According to r²SCAN, VIrAl2 in No. 123 has a resistivity times mean free path along worst axis of 46.0 ×10⁻¹⁶ Ω m².
According to r²SCAN, VCrFe14 in Cmmm has a resistivity times mean free path along worst axis of 15.9 ×10⁻¹⁶ Ω m² and a spin polarisation of current of 40 %.
At the r²SCAN level, Ga2Sn in I4/mmm shows a resistivity times mean free path along worst axis of 8.59 ×10⁻¹⁶ Ω m².
At the r²SCAN level, La2YRh2 in No. 127 shows a resistivity times mean free path along worst axis of 23.0 ×10⁻¹⁶ Ω m².
At the r²SCAN level, YNiRh2Ga4 in R-3m shows a resistivity times mean free path along worst axis of 27.8 ×10⁻¹⁶ Ω m².
At the r²SCAN level, Ca2Pt8P in Amm2 shows a resistivity times mean free path along worst axis of 37.0 ×10⁻¹⁶ Ω m².
According to r²SCAN, CaPtZnGa2 in No. 44 has a resistivity times mean free path along worst axis of 12.6 ×10⁻¹⁶ Ω m².
At the r²SCAN level, CoNi4Pt3 in No. 12 shows a resistivity times mean free path along worst axis of 13.5 ×10⁻¹⁶ Ω m² and a spin polarisation of current of 38 %.
According to r²SCAN, BaSrMnCu2As2O2 in I4mm has a resistivity times mean free path along worst axis of 122 ×10⁻¹⁶ Ω m² and a spin polarisation of current of 14 %.
At the r²SCAN level, Ca2Rh5AlSi2 in P4/mbm shows a resistivity times mean free path along worst axis of 38.9 ×10⁻¹⁶ Ω m².
At the r²SCAN level, La3NiGa3Sn2 in No. 189 shows a resistivity times mean free path along worst axis of 22.8 ×10⁻¹⁶ Ω m².
At the r²SCAN level, ScMg2 in No. 139 shows a resistivity times mean free path along worst axis of 14.4 ×10⁻¹⁶ Ω m².